Computed values

Calculations on the (110) surface of Heusler MnNi2Ge (Fm-3m) (8.1 Å film) with LDA (remark: doubtful: it includes the strain energy of another functional's geometry) yield a surface energy of 1.8 J/m2.

With LDA, we obtain for the tetragonal KFe2As2(101) surface (I4/mmm, #139) (film thickness 3.6 Å) (remark: doubtful: it includes the strain energy of another functional's geometry) a surface energy of 1.2 J/m2.